Nitrogen at the oxygen position in anatase TiO₂ (total magnetic moment 0 μB for q = +7 and 1 μB for q = +6) was studied in HISS (remark: it has rearranged away from the named sites; the same atoms are lower as another defect; one charge is never the lowest (negative U); an unsure charge correction; the host also self-traps holes; such barriers missed their lab check, and real ones can be far lower), where its hole capture barrier E_b (classical, CCD, initial charge state q = +6) equals 0.01 eV and its Marcus barrier for hole capture in charge state +6 equals 0.02 eV.

A pair made of a vacancy on the silicon sublattice and boron at the carbon position in 4H-SiC in P6₃mc (hk pair with h on the Si sublattice and k on the C sublattice, net magnetic moment 2 μB when the charge is -1 and 1 μB when it is -2) was studied in DFT-HSE06 (remark: the same atoms are lower as another defect; the carrier changes its orbital on the way; from an extrapolated curve; such barriers missed their lab check, and real ones can be far lower), where its classical barrier for electron capture at charge state -1 (configuration-coordinate diagram) equals 0.13 eV.

Within DD-r2SCAN, a substitutional gold impurity in C in Fd3̄m (total magnetic moment 2 μB for q = -1 and 1 μB for q = -2) (remark: from an extrapolated curve; such barriers missed their lab check, and real ones can be far lower) is found to have a classical barrier for electron capture at charge state -1 (configuration-coordinate diagram) of 0.74 eV.

A pair made of tin at the silicon position and sulfur at the oxygen position in quartz (SiO₂) in P3₂21 (total magnetic moment 1 μB for q = +1 and 0 μB for q = 0) was studied in DFT-r2SCAN (remark: from an extrapolated curve; such barriers missed their lab check, and real ones can be far lower), where its hole capture barrier E_b (classical, CCD, initial charge state q = 0) equals 0.02 eV and its Marcus barrier for hole capture in charge state 0 equals 0.04 eV.

Tin at the yttrium position in cubic Y₂O₃ (Y sublattice position coordinated by 6 O atoms, mean separation 2.28 Å, total spin magnetization 1 μB (charge state 0), 0 μB (charge state -1)) was studied in DFT-HSE06 (remark: one charge is never the lowest (negative U); the host also self-traps holes; such barriers missed their lab check, and real ones can be far lower), where its hole capture barrier E_b (classical, CCD, initial charge state q = -1) equals 1.09 eV and its Marcus barrier for hole capture in charge state -1 equals 0.83 eV.

Within DD-r2SCAN, sulfur at the oxygen position in β-Ga₂O₃ (O sublattice position coordinated by 3 Ga atoms, mean separation 1.91 Å, total spin magnetization 0 μB (charge state +2), 1 μB (charge state +1)) (remark: a lower electronic state was found; one charge is never the lowest (negative U); one vibration describes it poorly; the host also self-traps holes; such barriers missed their lab check, and real ones can be far lower) is found to have a hole capture barrier E_b (classical, CCD, initial charge state q = +1) of 0.12 eV.

Within DFT-HSE06, titanium at the hafnium position in zircon-type HfSiO₄ (total magnetic moment 1 μB for q = +1 and 0 μB for q = 0) (remark: from an extrapolated curve; such barriers missed their lab check, and real ones can be far lower) is found to have a hole capture barrier E_b (classical, CCD, initial charge state q = 0) of 0.27 eV and a Marcus barrier for hole capture in charge state 0 of 0.28 eV.

Within DFT-HSE06, Li on Zn's site next to Li on Zn's site in InGaZnO4 in P2/m (with its cations ordered, net spin 1 μB at charge -1 and 0 μB at charge -2) (remark: the pair isn't bound at some charges; such barriers missed their lab check, and real ones can be far lower) is found to have a classical barrier for electron capture at charge state -1 (configuration-coordinate diagram) of 0.01 eV.

Si on Al's site next to a vacancy of N in wurtzite AlN in P63mc (net spin 0 μB at charge +2 and 1 μB at charge +1) was studied in DFT-HSE06 (remark: the pair isn't bound at some charges; from an extrapolated curve; such barriers missed their lab check, and real ones can be far lower), where its classical barrier for electron capture at charge state +2 (configuration-coordinate diagram) equals 0.64 eV.

A pair made of an interstitial hydrogen atom and a vacancy on the germanium sublattice in zinc blende SiGe (ordered compound, not a random alloy, M_tot(q = -1) = 0 μB, M_tot(q = -2) = 1 μB) was studied in DFT-HSE06 (remark: the same atoms are lower as another defect; the spin is unsure; from an extrapolated curve; such barriers missed their lab check, and real ones can be far lower), where its hole capture barrier E_b (classical, CCD, initial charge state q = -2) equals 0.84 eV.

Be on Ga's site next to a vacancy of As in zinc-blende GaAs in F-43m (net spin 0 μB at charge +2 and 1 μB at charge +1) was studied in DFT-HSE06 (remark: one charge is never the lowest (negative U); from an extrapolated curve; such barriers missed their lab check, and real ones can be far lower), where its hole capture barrier E_b (classical, CCD, initial charge state q = +1) equals 0.00 eV.

Zn on In's site next to interstitial H in bixbyite In2O3 in Ia-3 (on the In site with 6 O neighbours at a mean 2.19 Å, net spin 1 μB at charge +1 and 0 μB at charge 0, in a metastable form at charge +1) was studied in DD-r2SCAN (remark: the carrier changes its orbital on the way; such barriers missed their lab check, and real ones can be far lower), where its classical barrier for electron capture at charge state +1 (configuration-coordinate diagram) equals 0.29 eV and its Marcus barrier height for electron trapping at the defect with charge +1 equals 0.63 eV.

Within DFT-r2SCAN, a pair made of an interstitial hydrogen atom and aluminum at the zirconium position in HfZrO₄ in Pc (total magnetic moment 1 μB for q = +1 and 0 μB for q = 0) (remark: the same atoms are lower as another defect; one charge would lose its carrier to a band; such barriers missed their lab check, and real ones can be far lower) is found to have a classical barrier for electron capture at charge state +1 (configuration-coordinate diagram) of 1.46 eV.

Within DD-r2SCAN, a pair made of niobium at the hafnium position and indium at the hafnium position in monoclinic HfO₂ (total magnetic moment 0 μB for q = 0 and 1 μB for q = -1) (remark: such barriers missed their lab check, and real ones can be far lower) is found to have a classical barrier for electron capture at charge state 0 (configuration-coordinate diagram) of 0.41 eV and a Marcus barrier height for electron trapping at the defect with charge 0 of 0.40 eV.

Within HISS, Bi on Si's site next to Pt on Si's site in diamond cubic Si in Fd-3m (net spin 1 μB at charge 0 and 0 μB at charge -1, in a metastable form at charge -1) (remark: the spin is unsure; from an extrapolated curve; such barriers missed their lab check, and real ones can be far lower) is found to have a classical barrier for electron capture at charge state 0 (configuration-coordinate diagram) of 0.31 eV and a hole capture barrier E_b (classical, CCD, initial charge state q = -1) of 2.48 eV.

Within DFT-HSE06, interstitial N in monoclinic ZrO2 in P21/c (net spin 1 μB at charge -2 and 0 μB at charge -3) (remark: one charge is never the lowest (negative U); the carrier changes its orbital on the way; such barriers missed their lab check, and real ones can be far lower) is found to have a classical barrier for electron capture at charge state -2 (configuration-coordinate diagram) of 0.13 eV and a Marcus barrier height for electron trapping at the defect with charge -2 of 0.06 eV.

A pair made of oxygen at the nitrogen position and aluminum at the silicon position in β-Si₃N₄ (N sublattice position coordinated by 3 Si atoms, mean separation 1.73 Å, total spin magnetization 0 μB (charge state 0), 1 μB (charge state -1)) was studied in DFT-r2SCAN (remark: one charge is never the lowest (negative U); one vibration describes it poorly; such barriers missed their lab check, and real ones can be far lower), where its hole capture barrier E_b (classical, CCD, initial charge state q = -1) equals 0.57 eV.

Within DD-r2SCAN, S on O's site in rutile SnO2 in P42/mnm (net spin 0 μB at charge +2 and 1 μB at charge +1, in a metastable form at charge +2) (remark: one charge is never the lowest (negative U); a lower electronic state was found; one vibration describes it poorly; such barriers missed their lab check, and real ones can be far lower) is found to have a hole capture barrier E_b (classical, CCD, initial charge state q = +1) of 0.44 eV.

Within DFT-r2SCAN, a pair made of an interstitial hydrogen atom and aluminum at the gallium position in GaN (total magnetic moment 1 μB for q = 0 and 0 μB for q = -1) (remark: one charge is never the lowest (negative U); the pair isn't bound at some charges; such barriers missed their lab check, and real ones can be far lower) is found to have a classical barrier for electron capture at charge state 0 (configuration-coordinate diagram) of 0.00 eV, a Marcus barrier height for electron trapping at the defect with charge 0 of 0.00 eV, a hole capture barrier E_b (classical, CCD, initial charge state q = -1) of 0.18 eV and a Marcus barrier for hole capture in charge state -1 of 0.06 eV.

An interstitial copper atom in alpha-Al₂O₃ (total magnetic moment 2 μB for q = +3 and 1 μB for q = +2) was studied in HISS (remark: such barriers missed their lab check, and real ones can be far lower), where its hole capture barrier E_b (classical, CCD, initial charge state q = +2) equals 0.01 eV and its Marcus barrier for hole capture in charge state +2 equals 0.01 eV.

Within HISS, iridium at the zinc position in ZnO (total magnetic moment 1 μB for q = +2 and 2 μB for q = +1) (remark: the carrier changes its orbital on the way; such barriers missed their lab check, and real ones can be far lower) is found to have a classical barrier for electron capture at charge state +2 (configuration-coordinate diagram) of 0.04 eV, a Marcus barrier height for electron trapping at the defect with charge +2 of 0.05 eV and a Marcus barrier for hole capture in charge state +1 of 0.09 eV.

A vacancy on the germanium sublattice in alpha-quartz GeO₂ (total magnetic moment 1 μB for q = -3 and 0 μB for q = -4) was studied in DFT-HSE06 (remark: one charge is never the lowest (negative U); an unsure charge correction; the carrier changes its orbital on the way; one vibration describes it poorly; such barriers missed their lab check, and real ones can be far lower), where its classical barrier for electron capture at charge state -3 (configuration-coordinate diagram) equals 0.01 eV.

Within DFT-r2SCAN, Fe on Si's site in Si2N2O in Cmc21 (net spin 4 μB at charge 0 and 5 μB at charge -1) (remark: from an extrapolated curve; such barriers missed their lab check, and real ones can be far lower) is found to have a hole capture barrier E_b (classical, CCD, initial charge state q = -1) of 0.07 eV.

Within HISS, bismuth at the lanthanum position in hexagonal La₂O₃ in P3̄m1 (total magnetic moment 0 μB for q = +2 and 1 μB for q = +1) (remark: one charge is never the lowest (negative U); one vibration describes it poorly; the host also self-traps holes; such barriers missed their lab check, and real ones can be far lower) is found to have a hole capture barrier E_b (classical, CCD, initial charge state q = +1) of 0.02 eV and a Marcus barrier for hole capture in charge state +1 of 0.02 eV.